PBEsol on HSE06 geometries gives the mean line of the regular Si atoms inside the amorphous SiO2 on the channel's lower face in a stack of Al-doped HfO2/SiO2 on Si(001) (remark: one small model of the interface; the frozen core made Si's shifts 12% too large in test molecules) a standard deviation over atoms of the initial-state Si 2p shift of 0.36 eV.

PBEsol on HSE06 geometries gives the mean line of the regular Si atoms inside the amorphous SiO2 in a stack of (001)-oriented monoclinic ZrO2 on amorphous SiO2 (remark: one small model of the interface; the frozen core made Si's shifts 12% too large in test molecules) a standard deviation over atoms of the initial-state Si 2p shift of 0.18 eV.

PBEsol on HSE06 geometries gives the mean line of the regular Si atoms inside the amorphous SiO2 in a stack of amorphous SiO2 on amorphous InGaZnO4 (remark: one small model of the interface; the frozen core made Si's shifts 12% too large in test molecules) a standard deviation over atoms of the initial-state Si 2p shift of 0.23 eV.

PBEsol on HSE06 geometries predicts that the mean line of the regular Si atoms inside the 4H-SiC in a stack of SiO2/4H-SiC(1-100) stack (remark: one small model of the interface; the frozen core made Si's shifts 12% too large in test molecules) has a standard deviation over atoms of the initial-state Si 2p shift of 0.05 eV.

PBEsol on HSE06 geometries gives the mean line of the regular Si atoms inside the amorphous Si2N2O in a stack of Si(001)–Si2N2O interface (remark: one small model of the interface; the frozen core made Si's shifts 12% too large in test molecules) a standard deviation over atoms of the initial-state Si 2p shift of 0.30 eV.

PBEsol on HSE06 geometries predicts that the mean line of the regular Si atoms inside the Si0.75Ge0.25 in a stack of SiO2 on unstrained Si0.75Ge0.25(001) (remark: one small model of the interface; the alloy is an ordered stand-in; the frozen core made Si's shifts 12% too large in test molecules) has a standard deviation over atoms of the initial-state Si 2p shift of 0.07 eV.

PBEsol on HSE06 geometries gives the mean line of the regular Si atoms inside the amorphous SiO2 in a stack of a-La2O3/a-SiO2 stack (remark: one small model of the interface; the frozen core made Si's shifts 12% too large in test molecules) a standard deviation over atoms of the initial-state Si 2p shift of 0.11 eV.

PBEsol on HSE06 geometries predicts that the mean line of the regular Si atoms inside the amorphous SiO2 on the channel's upper face in a stack of ZrO2/SiO2 gate stack on Si(001) (remark: one small model of the interface; the frozen core made Si's shifts 12% too large in test molecules) has a standard deviation over atoms of the initial-state Si 2p shift of 0.22 eV.

PBEsol on HSE06 geometries gives the mean line of the regular Si atoms inside the amorphous SiO2 in a stack of HfO2 on SiO2 (both amorphous, model 2) (remark: one small model of the interface; the frozen core made Si's shifts 12% too large in test molecules) a standard deviation over atoms of the initial-state Si 2p shift of 0.17 eV.

PBEsol on HSE06 geometries gives the mean line of the regular Si atoms inside the amorphous SiO2 in a stack of orthorhombic Hf0.5Zr0.5O2(100)/amorphous SiO2 stack (remark: one small model of the interface; the alloy is an ordered stand-in; the frozen core made Si's shifts 12% too large in test molecules) a standard deviation over atoms of the initial-state Si 2p shift of 0.19 eV.